Calculated properties

* α-cristobalite SiO2(101) with a single-silanol surface concentration of 4.9 × 10¹⁴ cm⁻², reaction O-SiH2(NHtBu)* + NH2 → O-SiH(NHtBu)* + NH3 (hydrogen abstraction by a radical; following O-H* + SiH2(NHtBu)2 → O-SiH2(NHtBu)* + tBuNH2; the grafted Si is bonded to one O of the surface), lateral cell size 1.63 nm²: transition-state theory on HSE06-D3(BJ)//r²SCAN+rVV10 with a CCSD(T) cluster correction (remark: not checked against measurements; depends by tenths of an eV on whether the radical is hydrogen-bonded; depends on whether the radical takes a hydrogen bond) log10 of the rate constant of crossing the barrier in s⁻¹ (from the adsorbed state, 300 °C) 8.2, log10 of the rate constant of crossing the barrier in s⁻¹ (from the adsorbed state, 400 °C) 9.0